Computed values

Calculations on Al/Al(100) at 270 K and 0.17 ML/s with PBE hop and exchange barriers with kinetic Monte Carlo yield a proportion of atoms substituted into the seed layer by exchange of 0.0 %.

With PBE hop and exchange barriers with kinetic Monte Carlo, we obtain for Pd deposited on Rh(100) at 425 K and 0.5 ML/s a proportion of atoms substituted into the seed layer by exchange of 0.0 %.

Calculations on Rh/Rh(100) at 640 K and 3 ML/s with PBE hop and exchange barriers with kinetic Monte Carlo yield a proportion of atoms substituted into the seed layer by exchange of 0.0 %.

Calculations on Pd/Pd(100) at 325 K and 0.003 ML/s with PBE hop and exchange barriers with kinetic Monte Carlo yield a proportion of atoms substituted into the seed layer by exchange of 0.0 %.